First-principles data

antipolar orthorhombic (Pbca) HfO2 with Si on 12.5% of the cation sites, with the dopants clustered on neighbouring sites, relaxed lattice, Hf28Si4O64 simulation cell; DFT-PBEsol (remark: not checked against measurements; the monoclinic phase is strongly distorted); relative energy with respect to the monoclinic phase: 97.0 meV per formula unit
antipolar orthorhombic (Pbca) ZrO2 with Li on 6.25% of the cation sites and compensating vacancies on 4.69% of the O sites, stress-free, one quasi-random Zr30Li2O61 cell; DFT-r2SCAN (remark: not checked against measurements); relative energy with respect to the monoclinic phase: 44.0 meV per formula unit
antipolar orthorhombic (Pbca) HfO2 with Si on 12.5% of the cation sites, stress-free, one quasi-random Hf28Si4O64 cell; r²SCAN+rVV10 (remark: not checked against measurements; the monoclinic phase is strongly distorted); relative energy with respect to the monoclinic phase: 114.1 meV per formula unit
tetragonal P42/nmc ZrO2 with Ga and Nb substituting 12.5% and 12.5% of the cations, respectively, relaxed lattice parameters and positions (zero stress), one Zr24Ga4Nb4O64 SQS, no configurational averaging; HSE06 on r²SCAN+rVV10 geometries (remark: the same calculation in r2SCAN+rVV10 missed its lab check; the tetragonal cell is distorted, and is tetragonal only on average); relative energy with respect to the monoclinic phase: 37.0 meV per formula unit
ZrO2, tetragonal, S.G. P42/nmc, 37.5% of cation sites occupied by Sn, relaxed lattice parameters and positions (zero stress), one Zr20Sn12O64 SQS, no configurational averaging; HSE06 on r²SCAN+rVV10 geometries (remark: the same calculation in r2SCAN+rVV10 missed its lab check; the monoclinic phase is strongly distorted); relative energy with respect to the monoclinic phase: 67.8 meV per formula unit
antipolar orthorhombic (Pbca) ZrO2 with Ge on 12.5% of the cation sites, stress-free, one quasi-random Zr28Ge4O64 cell; HSE06 on r²SCAN+rVV10 geometries (remark: not checked against measurements; the monoclinic phase is strongly distorted); relative energy with respect to the monoclinic phase: 98.1 meV per formula unit
antipolar orthorhombic (Pbca) ZrO2 with La on 12.5% of the cation sites and compensating vacancies on 3.12% of the O sites, with the dopants filling adjacent cation planes in turn, normal to the polar phase's c axis, relaxed lattice, Zr28La4O62 simulation cell; HSE06 on r²SCAN+rVV10 geometries (remark: not checked against measurements; the antipolar phase is strongly distorted); relative energy with respect to the monoclinic phase: -12.8 meV per formula unit
neodymium-doped tetragonal ZrO2 (space group P42/nmc) with Nd on 18.8% of its cation sites and compensating vacancies on 4.69% of its O sites, relaxed lattice parameters and positions (zero stress), one Zr26Nd6O61 SQS, no configurational averaging; r²SCAN+rVV10 (remark: this method missed its lab check; the tetragonal cell is distorted, and is tetragonal only on average; nearer to cubic than to tetragonal); relative energy with respect to the monoclinic phase: -98.3 meV per formula unit
HfO2, tetragonal, S.G. P42/nmc, 18.8% of cation sites occupied by Ge, relaxed lattice parameters and positions (zero stress), one Hf26Ge6O64 SQS, no configurational averaging; DFT-r2SCAN (remark: the same calculation in r2SCAN+rVV10 missed its lab check; the monoclinic phase is strongly distorted; the tetragonal cell is distorted, and is tetragonal only on average); relative energy with respect to the monoclinic phase: 21.4 meV per formula unit
antipolar orthorhombic (Pbca) ZrO2 with Si on 12.5% of the cation sites, with the dopants clustered on neighbouring sites, relaxed lattice, Zr28Si4O64 simulation cell; r²SCAN+rVV10 (remark: not checked against measurements; the monoclinic phase is strongly distorted); relative energy with respect to the monoclinic phase: 76.6 meV per formula unit